1. nitrogen vacancy (V_N) in the vicinity of the SiO2/GaN(1-100) interface, 6.2 Å into the GaN from interface 1, at a site bonded to 4 Ga: HSE (remark: one site in one model; a metastable level; this method missed its lab check) vertical level above valence band of GaN (charge +3 to +2) 1.41 eV, relaxation energy after the vertical transition (charge +3 to +2) 0.94 eV, vertical level above valence band of GaN (charge +2 to +3) -0.36 eV, relaxation energy after the vertical transition (charge +2 to +3) 0.83 eV, mass-weighted displacement ΔQ between the charge states (+3/+2) 4.1 amu^½ Å